α-cristobalite SiO2(101) with 4.9 single silanols per nm², etch step (*O)Si(OH)3 + H2O(g) + NH3(g) → *OH + NH3(g) + Si(OH)4(g) (H2O breaking the last Si-O back bond, with NH3 as the proton's relay; once the site has reacted with 2 H2O), 1.63 nm² cell
functional: RPBE//r2SCAN+rVV10
remark: r2SCAN+rVV10 missed its lab check on barriers
energy barrier from the adsorbed reactants to the transition state: 1.41 eV
transition-state energy minus the sum of the isolated reactant energies: 0.77 eV
E_a,rev (from an intermediate): 1.19 eV
effective barrier (largest energy rise from an earlier to a later state along the pathway, including desorption): 1.52 eV

hydroxylated m-ZrO₂(-111) with 4.5 bridging OH/nm², reaction RuCp2 → Ru(C5H5)* + C5H5* (RuCp2 = bis(cyclopentadienyl)ruthenium), supercell area of 1.33 nm²
functional: ωB97M-V//r2SCAN+rVV10
remark: r2SCAN+rVV10 missed its lab check on barriers; the saddle may be that of another motion
E_a from the adsorbed state: 2.40 eV
transition-state level, with the zero of energy at the separated reactants: 1.45 eV

Si(111) covered by 1 ML H (one per top Si atom), etch step (*Si)2SiF2 + HF(g) + HF(g) → (*Si)SiF3 + *SiH + HF(g) (HF breaking the Si-Si back bond, with a second HF as the proton's relay; once the site has reacted with 1 HF), cell area 1.15 nm²
functional: HSE06-D3(BJ)//r2SCAN+rVV10
remark: r2SCAN+rVV10 missed its lab check on barriers
intrinsic activation energy (relative to the adsorbed reactant): 1.60 eV
relative energy of the transition state, with the separated reactants as zero: 0.93 eV
barrier for the reverse step, starting from the adsorbed products: 2.18 eV

clean Si(001)-2×1, with its top three layers of Ge, reaction BH3(g) → BH2* + H* (dissociative adsorption) at the two atoms of one dimer (bare Ge and bare Ge), 2.36 nm² cell
functional: RPBE//r2SCAN+rVV10
remark: r2SCAN+rVV10 missed its lab check on barriers
activation barrier from the adsorbed state: 0.20 eV
ΔE‡ measured from the infinitely separated reactants: -0.64 eV
backward reaction barrier: 0.14 eV

amorphous Si3N4 with 4.3 NH2 and 4.3 NH per nm², carrying the product of RuO4 → RuO4* (with new covalent bonds), reaction RuO2(μ-O)2* + H2 → (RuO2(μ-O)2·H2)* (with its H-H bond parted), supercell area of 1.16 nm²
functional: optB88-vdW//r2SCAN+rVV10
remark: not checked against measurements; a spin crossing wasn't calculated; its edge-sharing tetrahedra may be unusually reactive; one patch of a glass that a learned potential made; the precursor's own reaction is doubtful; the slab has a lower form
E_a from the adsorbed state: 0.62 eV
transition-state level, with the zero of energy at the separated reactants: 0.50 eV

non-crystalline Al₂O₃ with 7.2 surface OH groups per square nanometer, reaction MeSH → SMe* + H* (by S-H scission; MeSH = methanethiol), supercell area of 1.11 nm²
functional: optB88-vdW//r2SCAN+rVV10
remark: r2SCAN+rVV10 missed its lab check on barriers; one patch of a glass that a learned potential made; the slab has a lower form
E_a from the adsorbed state: 0.84 eV
transition-state level, with the zero of energy at the separated reactants: 0.01 eV

bare (110) face of molybdenum, reaction AcOH → C2H3O* + O* + H* (in which further bonds part too; AcOH = acetic acid), supercell area of 1.12 nm²
functional: optB88-vdW//r2SCAN+rVV10
remark: r2SCAN+rVV10 missed its lab check on barriers; the adsorbed molecule has a nearly broken bond
E_a from the adsorbed state: 0.53 eV

clean (100) surface of TiN, reaction butanal → C4H7O* + H* (by C-H scission, on the surface's metal atoms), supercell area of 1.16 nm²
functional: r2SCAN+rVV10
remark: this method missed its lab check on barriers
E_a from the adsorbed state: 1.14 eV
transition-state level, with the zero of energy at the separated reactants: -0.45 eV

clean Ge(001)-(2×1) apart from the reaction site, reaction C(CH3)3* → H* + CH2C(CH3)2(g) (β-hydride elimination; the group's β H atom goes to a surface Ge atom that is two bonds from its site) at the two atoms of one dimer (Ge-C(CH3)3 and Ge-H), surface supercell of 2.56 nm²
functional: RPBE//r2SCAN+rVV10
remark: not checked against measurements
ΔE‡: 1.87 eV
ΔE‡_rev (adsorbed products): 1.00 eV